Simulation summary

| compound | method | remark | result |
|---|---|---|---|
| amorphous Ge31As13Te44Se12 | r2SCAN with HSE06's shift | a learned potential made the glass; this method failed a lab check: Tauc gap, between like materials | calculated optical band gap E<sub>g</sub> from the Tauc plot 0.673 eV |
| Ge<sub>16</sub>As<sub>21</sub>Sb<sub>24</sub>Se<sub>39</sub> glass (at.%) | r2SCAN with HSE06's shift | a learned potential made the glass; this method failed a lab check: Tauc gap, between like materials | calculated optical band gap E<sub>g</sub> from the Tauc plot 0.944 eV |
| Al<sub>2</sub>O<sub>3</sub>–Ta<sub>2</sub>O<sub>5</sub>–La<sub>2</sub>O<sub>3</sub> glass (41 mol% Al<sub>2</sub>O<sub>3</sub>, 32 mol% Ta<sub>2</sub>O<sub>5</sub>, 27 mol% La<sub>2</sub>O<sub>3</sub>) | r2SCAN with HSE06's shift | a learned potential made the glass | calculated optical band gap E<sub>g</sub> from the Tauc plot 5.224 eV; refractive index at a wavelength of 633 nm 1.906 |
| SiO<sub>2</sub>–Al<sub>2</sub>O<sub>3</sub>–TiO<sub>2</sub> glass (80 mol% SiO<sub>2</sub>, 8.1 mol% Al<sub>2</sub>O<sub>3</sub>, 11.9 mol% TiO<sub>2</sub>) | r2SCAN with HSE06's shift | a learned potential made the glass | calculated optical band gap E<sub>g</sub> from the Tauc plot 4.519 eV; refractive index at a wavelength of 633 nm 1.569 |
| SnO<sub>2</sub>–SiO<sub>2</sub>–ZnO glass (70 mol% SnO<sub>2</sub>, 16 mol% SiO<sub>2</sub>, 14 mol% ZnO) | r2SCAN with HSE06's shift | a learned potential made the glass | calculated optical band gap E<sub>g</sub> from the Tauc plot 2.672 eV; refractive index at a wavelength of 633 nm 1.969 |
| Ge<sub>24</sub>Si<sub>26</sub>Te<sub>26</sub>Se<sub>24</sub> glass (at.%) | r2SCAN with HSE06's shift | a learned potential made the glass; this method failed a lab check: Tauc gap, between like materials | calculated optical band gap E<sub>g</sub> from the Tauc plot 1.086 eV |
| Al<sub>2</sub>O<sub>3</sub>–SiO<sub>2</sub>–B<sub>2</sub>O<sub>3</sub> glass (27.9 mol% Al<sub>2</sub>O<sub>3</sub>, 52.9 mol% SiO<sub>2</sub>, 19.1 mol% B<sub>2</sub>O<sub>3</sub>) | r2SCAN with HSE06's shift | a learned potential made the glass | calculated optical band gap E<sub>g</sub> from the Tauc plot 6.736 eV; refractive index at a wavelength of 633 nm 1.512 |
| amorphous Al42Si36Hf22 oxynitride with 21% N | r2SCAN with HSE06's shift | a learned potential made the glass | calculated optical band gap E<sub>g</sub> from the Tauc plot 4.746 eV; refractive index at a wavelength of 633 nm 1.826 |
| HfO<sub>2</sub>–Al<sub>2</sub>O<sub>3</sub> glass (81 mol% HfO<sub>2</sub>, 19 mol% Al<sub>2</sub>O<sub>3</sub>) | r2SCAN with HSE06's shift | a learned potential made the glass | calculated optical band gap E<sub>g</sub> from the Tauc plot 5.643 eV; refractive index at a wavelength of 633 nm 1.984 |
| Si<sub>0.79</sub>B<sub>0.12</sub>Ba<sub>0.09</sub>O<sub>1.37</sub>N<sub>0.32</sub> glass | r2SCAN with HSE06's shift | a learned potential made the glass | calculated optical band gap E<sub>g</sub> from the Tauc plot 5.690 eV; refractive index at a wavelength of 633 nm 1.599 |
| amorphous Ge28Te56Se16 | r2SCAN with HSE06's shift | a learned potential made the glass; this method failed a lab check: Tauc gap, between like materials | calculated optical band gap E<sub>g</sub> from the Tauc plot 0.734 eV |
| La<sub>2</sub>O<sub>3</sub>–TiO<sub>2</sub> glass (37 mol% La<sub>2</sub>O<sub>3</sub>, 63 mol% TiO<sub>2</sub>) | r2SCAN with HSE06's shift | a learned potential made the glass | calculated optical band gap E<sub>g</sub> from the Tauc plot 4.540 eV; refractive index at a wavelength of 633 nm 2.145 |